Ca₃Mg₄ (I4/mmm, #139) by DFT (r2SCAN) => ε″ (interband, 0.5 eV) 54, ε″ (interband, 0.75 eV) 41, ε″ (interband, 1 eV) 35, ε″ (interband, 1.25 eV) 22, ε″ (interband, 1.5 eV) 18, ε″ (interband, 2 eV) 10